DFT-r2SCAN run on Ti2TaMoAl12 (space group P4/mmm), +3% shear strain between [110] and [001] finished: D(E) averaged from about 0.4 eV below to about 0.4 eV above E_F = 0.286 states/eV per atom, energy difference ΔE with respect to the unstrained lattice = 4.948 meV per atom, shear stress = 3.417 GPa